DFT results

formula  symmetry  system  method  frequency of the lowest Γ-point optical mode (negative values denote imaginary frequencies) [cm-1]
In2SeS  P-6m2, No. 187  -  SevenNet-0+D3(BJ) (machine-learned potential)  20.75
Au2Pb  Fd-3m  +2.4% biaxial strain in the (110) plane  DFT (LDA)  -30.50
PbSrHfSnO6  Pmmm, No. 47  under an applied pressure of 9 GPa  MACE-MPA-0 (machine-learned potential)  -163.7
BaAlGeH  P3m1  -  DFT-PBEsol  106.6
HfMoPt8  P-1  -  PET-MAD-S 1.6 (machine-learned potential)  66.26
ScTlSe2  R-3m, No. 166  under uniaxial strain of -3.6% in the [0001] direction  DFT-PBE  49.79
IrSn2  Fm-3m, No. 225  -  DFT-r2SCAN  144.2
InGa4ScN6  P3m1  -  MACE-MPA-0 (machine-learned potential)  44.81